Calculated properties

Q: What does HISS give for a (100) slab of rubidium sodium nickel oxide (RbNa2NiO2) (I4/mmm, tetragonal) (d_slab = 6.9 Å)?
A: The theoretical band gap Eg is 2.16 eV.